{"formula": "LiAlSe2", "sg": "P-4m2, no. 115", "xc": "rev-vdW-DF2", "m_h* (harmonic average over directions) [m_0]": 0.614, "Hill shear modulus [GPa]": 16.02, "Young's modulus (Voigt–Reuss–Hill average) [GPa]": 38.79, "C11 [GPa]": 71.57, "C12 [GPa]": 18.11}
{"formula": "NaLiGeF6", "sg": "P312, no. 149", "xc": "DFT-r2SCAN", "effective mass of electrons [m_0]": 0.70}
{"formula": "MoPb2", "sg": "I4/mcm, no. 140", "xc": "DFT-r2SCAN", "D_calc [g/cm³]": 12.42, "average nearest-neighbor distance [Å]": 2.912, "a-axis lattice constant [Å]": 7.042, "cell length c [Å]": 5.503, "average distance between Pb and its 15 nearest neighbours [Å]": 3.392}
{"formula": "Ga3PAs2", "sg": "Pmm2, no. 25", "xc": "DFT-PBEsol", "cell volume per atom [Å³/atom]": 21.8}